Calculated properties

isolated slab with 5 metal-atom layers built from bulk ferroelectric Pca21 HfO2 in the (111) orientation, polarization along c, 1 F⁻ adsorbed on the positive surface and 1 H⁺ on the negative surface per 45 Å² cell by one-shot HSE06 on r2SCAN+rVV10 orbitals and geometries (remark: not checked against measurements; sensitive to the arrangement of H; the k-mesh can miss a band edge) -> bulk-referenced electron affinity (positive polarization face) 2.47 eV, EA (bulk band edge, negative polar face) 1.04 eV
freestanding (101)-oriented tetragonal Hf0.5Zr0.5O2 (P42/nmc) thin film with a thickness of 2 cation layers, indexed with a = 3.6 Å, b = 3.6 Å, c = 5.2 Å, alternating Hf/Zr layers, no adsorbates by one-shot HSE06 on r2SCAN+rVV10 orbitals and geometries (remark: not checked against measurements; the k-mesh can miss a band edge) -> E_vac − E_CBM(bulk) at the surface with the higher vacuum level 2.37 eV, electron affinity (EA) based on the bulk conduction band edge, on the side where the vacuum level is lower 2.33 eV
freestanding (112)-oriented tetragonal ZrO2 (P42/nmc) thin film with a thickness of 8 cation layers, Miller indices based on a 3.6 × 3.6 × 5.2 Å unit cell, each surface carrying 1 extra O in peroxide form per 37 Å² cell by HSE06 on r2SCAN+rVV10 geometries (remark: not checked against measurements; the k-mesh can miss a band edge) -> E_vac − E_CBM(bulk) averaged over both faces 2.47 eV